Relaxed structures from a DFT study of SiF3 adsorbed on Si-terminated TaSi2(10-12) precovered with 3.9 Cl per nm²

They can include metastable forms and reference structures, such as a clean host or a free molecule. Learned potentials proposed many of the starting structures, and made any amorphous part.

A slab (Cl6F3Si61Ta27), relaxed in rev-vdW-DF2 with the first 45 atoms held:
97
Lattice="14.3049 0 0 -4.6427 10.6756 0 0 0 22.5" pbc="T T F"
Si 10.787 1.638 6
Si 6.519 2.264 6.038
Si -0.298 5.197 6
Si 9.74 5.822 6.038
Si 2.923 8.755 6
Si -1.344 9.381 6.038
Si 13.721 0.529 6.488
Si 2.636 4.087 6.488
Si 5.857 7.646 6.488
Ta 8.317 0.564 6.88
Si 4.068 1.101 6.86
Ta 11.538 4.123 6.88
Si 7.289 4.66 6.86
Ta 0.454 7.681 6.88
Si 10.509 8.218 6.86
Ta 0.257 3.004 7.31
Ta 3.478 6.563 7.31
Ta 6.698 10.121 7.31
Ta 1.67 0.107 7.74
Ta 4.891 3.665 7.74
Ta 8.112 7.224 7.74
Si 9.069 3.049 7.759
Si -2.015 6.607 7.759
Si 1.205 10.166 7.759
Si 12.182 1.921 8.132
Si 1.098 5.48 8.132
Si 4.319 9.038 8.132
Si 6.761 2.045 8.581
Si 2.493 2.671 8.62
Si 9.981 5.604 8.581
Si 5.714 6.229 8.62
Si -1.103 9.162 8.581
Si 8.935 9.788 8.62
Si 9.695 0.936 9.069
Si -1.389 4.494 9.069
Si 1.831 8.053 9.069
Si 0.042 1.508 9.442
Si 3.263 5.067 9.442
Si 6.483 8.625 9.442
Ta 4.291 0.971 9.461
Ta 7.512 4.53 9.461
Ta 10.733 8.088 9.461
Ta 10.536 3.411 9.891
Ta -0.548 6.97 9.891
Ta 2.672 10.528 9.891
Ta 11.943 0.519 10.286
Si 5.057 3.454 10.318
Ta 0.869 4.088 10.287
Si 8.276 7.011 10.323
Ta 4.086 7.634 10.28
Si -2.816 10.547 10.309
Si 8.182 2.318 10.701
Si 11.408 5.87 10.71
Si 0.315 9.443 10.692
Si 12.777 3.074 11.143
Si 1.692 6.644 11.135
Si 4.904 10.196 11.147
Si 2.667 2.45 11.244
Si 9.105 9.556 11.185
Si 5.891 6.014 11.251
Si 5.66 1.359 11.742
Si 8.894 4.915 11.74
Si -2.171 8.457 11.72
Ta 0.266 1.407 11.991
Ta 3.47 4.987 11.983
Ta 6.7 8.542 11.986
Si 10.432 1.871 12.169
Si -0.685 5.434 12.193
Si 2.548 8.989 12.166
Ta 3.302 0.246 12.399
Ta 6.537 3.81 12.415
Ta 9.757 7.386 12.479
Ta 7.916 0.844 12.837
Ta 11.15 4.403 12.85
Ta 0.077 7.942 12.807
Si 12.209 0.252 12.934
Si 1.111 3.878 12.907
Si 4.295 7.381 12.926
Si 4.177 2.82 13.144
Si 7.448 6.378 13.149
Si -3.733 9.865 13.1
Si 12.888 2.653 13.55
Si 8.838 3.124 13.483
Si -2.282 6.728 13.537
Si 0.958 10.238 13.479
Si 4.988 9.753 13.553
Si 1.863 6.245 13.727
Cl 3.295 1.575 14.733
Cl 6.566 5.177 14.747
Cl 6.653 0.531 15.132
Cl 9.899 4.039 15.136
Cl -1.114 7.614 15.141
Si 9.421 7.982 15.05
F 7.919 8.367 15.524
F 10.25 9.293 15.611
Cl 2.228 5.871 15.777
F 9.869 6.875 16.137

A slab (Cl6F3Si61Ta27), relaxed in rev-vdW-DF2 with the first 45 atoms held:
97
Lattice="14.3049 0 0 -4.6427 10.6756 0 0 0 22.5" pbc="T T F"
Si 10.787 1.638 6
Si 6.519 2.264 6.038
Si -0.298 5.197 6
Si 9.74 5.822 6.038
Si 2.923 8.755 6
Si -1.344 9.381 6.038
Si 13.721 0.529 6.488
Si 2.636 4.087 6.488
Si 5.857 7.646 6.488
Ta 8.317 0.564 6.88
Si 4.068 1.101 6.86
Ta 11.538 4.123 6.88
Si 7.289 4.66 6.86
Ta 0.454 7.681 6.88
Si 10.509 8.218 6.86
Ta 0.257 3.004 7.31
Ta 3.478 6.563 7.31
Ta 6.698 10.121 7.31
Ta 1.67 0.107 7.74
Ta 4.891 3.665 7.74
Ta 8.112 7.224 7.74
Si 9.069 3.049 7.759
Si -2.015 6.607 7.759
Si 1.205 10.166 7.759
Si 12.182 1.921 8.132
Si 1.098 5.48 8.132
Si 4.319 9.038 8.132
Si 6.761 2.045 8.581
Si 2.493 2.671 8.62
Si 9.981 5.604 8.581
Si 5.714 6.229 8.62
Si -1.103 9.162 8.581
Si 8.935 9.788 8.62
Si 9.695 0.936 9.069
Si -1.389 4.494 9.069
Si 1.831 8.053 9.069
Si 0.042 1.508 9.442
Si 3.263 5.067 9.442
Si 6.483 8.625 9.442
Ta 4.291 0.971 9.461
Ta 7.512 4.53 9.461
Ta 10.733 8.088 9.461
Ta 10.536 3.411 9.891
Ta -0.548 6.97 9.891
Ta 2.672 10.528 9.891
Ta 11.951 0.525 10.282
Si 5.048 3.447 10.296
Ta 0.865 4.074 10.282
Si 8.279 7.021 10.302
Ta 4.086 7.631 10.284
Si -2.808 10.568 10.316
Si 8.194 2.314 10.696
Si 11.396 5.884 10.692
Si 0.32 9.433 10.7
Si 12.773 3.084 11.133
Si 1.695 6.631 11.147
Si 4.912 10.189 11.136
Si 9.111 9.574 11.235
Si 2.663 2.456 11.255
Si 5.91 6.038 11.261
Si 5.673 1.351 11.724
Si 8.908 4.927 11.724
Si -2.197 8.48 11.739
Ta 0.245 1.428 11.988
Ta 3.507 4.985 12.002
Ta 6.719 8.537 11.984
Si 10.403 1.877 12.193
Si -0.674 5.433 12.157
Si 2.57 8.994 12.17
Ta 6.538 3.801 12.334
Ta 3.317 0.25 12.407
Ta 9.744 7.373 12.392
Ta 7.925 0.853 12.839
Ta 11.157 4.389 12.807
Ta 0.059 7.962 12.842
Si 12.196 0.315 12.903
Si 1.066 3.821 12.933
Si 4.357 7.402 12.926
Si 4.211 2.807 13.125
Si -3.69 9.929 13.136
Si 7.385 6.322 13.225
Si 8.786 3.182 13.496
Si -2.261 6.684 13.472
Si 5.06 9.821 13.544
Si 0.973 10.253 13.479
Si 1.748 6.169 13.556
Si 12.948 2.7 13.723
Cl 3.331 1.576 14.742
Cl 9.748 8.691 14.739
Cl 6.666 0.549 15.133
Cl 9.932 4.085 15.123
Cl -1.214 7.656 15.128
Si 6.759 5.944 15.453
Cl 13.294 2.313 15.777
F 6.475 4.407 15.817
F 5.425 6.724 15.875
F 7.891 6.438 16.467

A slab (Cl6F3Si61Ta27), relaxed in rev-vdW-DF2 with the first 45 atoms held:
97
Lattice="14.3049 0 0 -4.6427 10.6756 0 0 0 22.5" pbc="T T F"
Si 10.787 1.638 6
Si 6.519 2.264 6.038
Si -0.298 5.197 6
Si 9.74 5.822 6.038
Si 2.923 8.755 6
Si -1.344 9.381 6.038
Si 13.721 0.529 6.488
Si 2.636 4.087 6.488
Si 5.857 7.646 6.488
Ta 8.317 0.564 6.88
Si 4.068 1.101 6.86
Ta 11.538 4.123 6.88
Si 7.289 4.66 6.86
Ta 0.454 7.681 6.88
Si 10.509 8.218 6.86
Ta 0.257 3.004 7.31
Ta 3.478 6.563 7.31
Ta 6.698 10.121 7.31
Ta 1.67 0.107 7.74
Ta 4.891 3.665 7.74
Ta 8.112 7.224 7.74
Si 9.069 3.049 7.759
Si -2.015 6.607 7.759
Si 1.205 10.166 7.759
Si 12.182 1.921 8.132
Si 1.098 5.48 8.132
Si 4.319 9.038 8.132
Si 6.761 2.045 8.581
Si 2.493 2.671 8.62
Si 9.981 5.604 8.581
Si 5.714 6.229 8.62
Si -1.103 9.162 8.581
Si 8.935 9.788 8.62
Si 9.695 0.936 9.069
Si -1.389 4.494 9.069
Si 1.831 8.053 9.069
Si 0.042 1.508 9.442
Si 3.263 5.067 9.442
Si 6.483 8.625 9.442
Ta 4.291 0.971 9.461
Ta 7.512 4.53 9.461
Ta 10.733 8.088 9.461
Ta 10.536 3.411 9.891
Ta -0.548 6.97 9.891
Ta 2.672 10.528 9.891
Ta 11.948 0.513 10.275
Si 5.044 3.443 10.296
Ta 0.865 4.077 10.284
Si 8.279 7.024 10.303
Ta 4.091 7.641 10.286
Si -2.803 10.569 10.316
Si 8.187 2.321 10.687
Si 11.4 5.874 10.698
Si 0.323 9.433 10.697
Si 12.766 3.075 11.148
Si 1.699 6.634 11.14
Si 4.918 10.191 11.127
Si 9.11 9.575 11.239
Si 2.667 2.454 11.252
Si 5.902 6.033 11.269
Si 5.678 1.346 11.735
Si 8.894 4.927 11.723
Si -2.192 8.479 11.73
Ta 0.254 1.425 11.997
Ta 3.504 4.983 11.997
Ta 6.71 8.539 11.986
Si 10.4 1.887 12.178
Si -0.656 5.436 12.174
Si 2.56 8.984 12.164
Ta 6.537 3.794 12.328
Ta 3.323 0.247 12.412
Ta 9.738 7.373 12.396
Ta 7.949 0.827 12.798
Ta 11.132 4.409 12.847
Ta 0.061 7.966 12.839
Si 12.152 0.279 12.908
Si 1.107 3.833 12.933
Si 4.366 7.461 12.912
Si 4.212 2.802 13.118
Si -3.681 9.922 13.135
Si 7.365 6.321 13.235
Si 8.773 3.155 13.485
Si -2.261 6.702 13.472
Si 0.995 10.256 13.483
Si 12.853 2.655 13.557
Si 1.812 6.229 13.555
Si 5.161 9.895 13.721
Cl 9.733 8.692 14.739
Cl 3.366 1.571 14.754
Cl 6.747 0.469 15.131
Cl 9.852 4.149 15.118
Cl -1.213 7.681 15.127
Si 6.649 5.804 15.416
F 5.166 6.3 15.746
F 6.613 4.231 15.751
Cl 5.555 9.573 15.774
F 7.615 6.455 16.508

A slab (Cl6F3Si61Ta27), relaxed in rev-vdW-DF2 with the first 45 atoms held:
97
Lattice="14.3049 0 0 -4.6427 10.6756 0 0 0 22.5" pbc="T T F"
Si 10.787 1.638 6
Si 6.519 2.264 6.038
Si -0.298 5.197 6
Si 9.74 5.822 6.038
Si 2.923 8.755 6
Si -1.344 9.381 6.038
Si 13.721 0.529 6.488
Si 2.636 4.087 6.488
Si 5.857 7.646 6.488
Ta 8.317 0.564 6.88
Si 4.068 1.101 6.86
Ta 11.538 4.123 6.88
Si 7.289 4.66 6.86
Ta 0.454 7.681 6.88
Si 10.509 8.218 6.86
Ta 0.257 3.004 7.31
Ta 3.478 6.563 7.31
Ta 6.698 10.121 7.31
Ta 1.67 0.107 7.74
Ta 4.891 3.665 7.74
Ta 8.112 7.224 7.74
Si 9.069 3.049 7.759
Si -2.015 6.607 7.759
Si 1.205 10.166 7.759
Si 12.182 1.921 8.132
Si 1.098 5.48 8.132
Si 4.319 9.038 8.132
Si 6.761 2.045 8.581
Si 2.493 2.671 8.62
Si 9.981 5.604 8.581
Si 5.714 6.229 8.62
Si -1.103 9.162 8.581
Si 8.935 9.788 8.62
Si 9.695 0.936 9.069
Si -1.389 4.494 9.069
Si 1.831 8.053 9.069
Si 0.042 1.508 9.442
Si 3.263 5.067 9.442
Si 6.483 8.625 9.442
Ta 4.291 0.971 9.461
Ta 7.512 4.53 9.461
Ta 10.733 8.088 9.461
Ta 10.536 3.411 9.891
Ta -0.548 6.97 9.891
Ta 2.672 10.528 9.891
Ta 11.948 0.513 10.28
Si 5.057 3.452 10.319
Ta 0.87 4.089 10.285
Si 8.282 7.01 10.312
Ta 4.089 7.633 10.283
Si -2.807 10.566 10.319
Si 8.173 2.33 10.693
Si 11.416 5.878 10.688
Si 0.316 9.445 10.696
Si 12.779 3.088 11.135
Si 1.699 6.648 11.135
Si 4.904 10.193 11.144
Si 2.671 2.454 11.246
Si 9.117 9.569 11.238
Si 5.888 6.009 11.253
Si 5.68 1.36 11.738
Si 8.885 4.933 11.715
Si -2.173 8.476 11.744
Ta 0.259 1.424 11.994
Ta 3.475 4.988 11.985
Ta 6.702 8.541 11.988
Si 10.448 1.846 12.148
Si -0.653 5.435 12.185
Si 2.559 8.999 12.164
Ta 3.326 0.255 12.409
Ta 6.561 3.803 12.399
Ta 9.774 7.369 12.403
Ta 0.09 7.948 12.808
Si 12.189 0.244 12.929
Ta 7.94 0.875 12.856
Si 1.126 3.874 12.91
Ta 11.14 4.406 12.853
Si 4.292 7.382 12.932
Si 4.196 2.823 13.139
Si 7.432 6.37 13.13
Si -3.661 9.921 13.128
Si 12.829 2.614 13.526
Si 8.93 3.186 13.465
Si -2.231 6.689 13.499
Si 0.972 10.242 13.484
Si 4.976 9.752 13.555
Si 1.865 6.24 13.732
Cl 3.329 1.588 14.745
Cl 9.806 8.693 14.744
Cl 6.686 5.104 14.757
Cl 6.671 0.55 15.125
Cl -1.134 7.592 15.134
Si 10.922 4.332 15.478
Cl 2.222 5.858 15.779
F 10.429 2.926 16.12
F 9.889 5.416 16.089
F 12.285 4.623 16.292
